When a two-dimensional (2D) nanosheet of MgMn2O8 is calculated with mTASK, the ionization potential is 8.8 eV.
When a (110)-oriented film of MgLaNiAl (around 8 Å in thickness, indices relative to the ordered structure's axes, outermost Al exchanged for Ga) is calculated with WC, the density of states within about 0.2 eV of the Fermi level is 0.690 states/eV per atom.
We ran SCAN+rVV10 on a neutral N vacancy (V_N) (site 2 of 3) in LuTaN2O (#26) (40 atoms per supercell, pure elements as reference) (remark: doubtful: it includes the strain energy of another functional's geometry) and found that its formation energy is 3.9 eV.
When L21 TiCu2Al is calculated with LDA, the density of states within about 0.4 eV of the Fermi level is 0.470 states/eV per atom.
We ran SevenNet-l3i5 (machine-learned potential) on the (110) surface of CaMgYZn (F-43m) (7.8 Å film) and found that its surface energy is 0.5 J/m².
We ran PBEsol on Ga replacing Pt (Ga_Pt) in Ru3Pt2 (#139) (site fraction 1/10) and found that its density of states within about 0.4 eV of the Fermi level is 1.041 states/eV per atom.
We ran HSE06 on Ba2MgH6 (Fm-3m) and found that its formation energy is -0.5 eV per atom.
We ran PBEsol on neutral H at an interstitial site (H_i) in NbWCo4 (#164) (36 atoms per supercell, pure elements as reference) and found that its formation energy is 0.1 eV.
We ran HSE06 on As replacing Al (As_Al) (next to 6 Al and 8 Ru) in Ru2Al3 (#139) (with 6.67% arsenic) and found that its density of states within about 0.4 eV of the Fermi level is 0.171 states/eV per atom.
We ran mBEEF on a neutral Cu-on-Rh antisite (Cu_Rh) in RhCu2Al4 (#65) (42 atoms per supercell) and found that its density of states within about 0.4 eV of the Fermi level is 0.215 states/eV per atom.
When Zr4C2SbS (11-20) (#187) (8.5 Å thick film) is calculated with HSE06, the density of states within about 0.2 eV of the Fermi level is 0.410 states/eV per atom.
When a two-dimensional (2D) nanosheet of HfSnPtSe6 (#146) (2-layer-thick film) is calculated with r2SCAN+D3(BJ), the cleavage energy is 0.3 J/m².
We ran r2SCAN on Cl substituting for S (site 2 of 2) in Y4AgSeS2 (P2/m) (1 in 8) and found that its lattice constant a is 6.995 Å, its lattice constant b is 3.960 Å, its lattice constant c is 7.062 Å, its mean distance from the doped site to its 6 nearest neighbours is 2.920 Å and its change in volume per atom is 0.723 %.
When Ba4SbBiO (#107) is calculated with MS1 (remark: doubtful: it includes the strain energy of another functional's geometry), the formation energy is -1.6 eV per atom.
When YSc2Hf3N6 (C2/m) is calculated with PBEsol, the density of states within about 0.4 eV of the Fermi level is 0.234 states/eV per atom, the shear modulus (Hill average) is 173.9 GPa, the Young's modulus (Hill average) is 419.0 GPa, the Poisson's ratio (Hill average) is 0.204, the longitudinal speed of sound in a polycrystal is 7.054 km/s and the transverse speed of sound in a polycrystal is 4.300 km/s.
We ran PBEsol on O substituting for S (site 2 of 2) in SrB2S4 (P2/m) (1 in 16) and found that its substitution energy is -2.4 eV.
We ran PBEsol on Ti12SnPb3 (#44) and found that its longitudinal speed of sound in a polycrystal is 4.676 km/s, its transverse speed of sound in a polycrystal is 2.166 km/s and its elastic Debye temperature is 278.4 K.
When Si replacing As (Si_As) in CdSnPAs (#24) (site fraction 1/10) is calculated with r2SCAN, the lattice constant a is 6.000 Å, the lattice constant b is 6.047 Å, the lattice constant c is 11.82 Å, the mean distance from the doped site to its 4 nearest neighbours is 2.557 Å and the change in volume per atom is -0.252 %.
When Sc4Cu3AgO8 (#44) is calculated with SevenNet-0 (machine-learned potential), the highest zone-centre vibration of the computed cell is 679.5 cm⁻¹ and the energy of mixing from ScCuO2 and ScAgO2 in the P63/mmc structure is 7.601 meV/atom.
We ran r2SCAN+rVV10 on LaRhNiP2 (100) (#129) (10.2 Å thick film) and found that its density of states within about 0.2 eV of the Fermi level is 0.423 states/eV per atom.
When Ti substituting for La in LaO2 (Immm) (1 in 10) is calculated with PBEsol, the lattice constant a is 3.657 Å, the lattice constant b is 4.305 Å, the lattice constant c is 11.96 Å, the mean distance from the doped site to its 8 nearest neighbours is 2.300 Å and the change in volume per atom is -2.553 %.
When a neutral Pd vacancy (V_Pd) (site 2 of 7) in Pd11In5 (#10) (In-rich limit, 32-atom supercell) is calculated with r2SCAN+SOC (remark: doubtful: it includes the strain energy of another functional's geometry), the formation energy is 0.4 eV.
We ran LDA on K2OsO2Cl4 (101) (#139) (16.3 Å thick film) (remark: doubtful: it includes the strain energy of another functional's geometry) and found that its surface energy is 0.1 J/m².
When Cl replacing Se (Cl_Se) (6-fold site) in Nb6SnSe8 (#147) (site fraction 1/16) is calculated with PBEsol, the substitution energy is 0.8 eV.
We ran r2SCAN on a neutral Rh-on-Ni antisite (next to 4 Nb, 4 Ni and 4 Rh) in Nb2Rh3Ni3 (Pmmm) (32-atom cell) and found that its density of states within about 0.4 eV of the Fermi level is 0.620 states/eV per atom.
When the (001) surface of LaIrAl2 (Cmcm) (14.6 Å film) is calculated with vdW-DF-C09, the density of states within about 0.2 eV of the Fermi level is 0.623 states/eV per atom.
We ran mBEEF on a neutral N vacancy (site 1 of 2) in Al5N4As (Cm) (30-atom cell) and found that its density of states within about 0.4 eV of the Fermi level is 0.084 states/eV per atom.
We ran r2SCAN on Ti2ZrMoTe8 (P2/m) (remark: not the ground state) and found that its density of states within about 0.4 eV of the Fermi level is 0.375 states/eV per atom, its spin polarisation near the Fermi level is 22.68 % and its largest spin moment on one atom is 1.899 μB.
When As replacing Ir (As_Ir) in tetragonal VIr (site fraction 1/16) is calculated with HSE06, the substitution energy is 0.1 eV.
When a (100) film of MnNi4Ge (about 11 Å thick (on the ordered crystal's own axes)) is calculated with HSE06, the net magnetic moment is 1.0 μB per atom.
We ran LDA on Pb replacing Ga (Pb_Ga) (11-fold site) in Mg7Ga4 (#187) (site fraction 1/12) and found that its density of states within about 0.4 eV of the Fermi level is 0.326 states/eV per atom.
When the (001) surface of Ni2AuCu8 (C2/m) (16.5 Å film) is calculated with vdW-DF3-opt1 (remark: doubtful: it includes the strain energy of another functional's geometry), the surface energy is 2.4 J/m².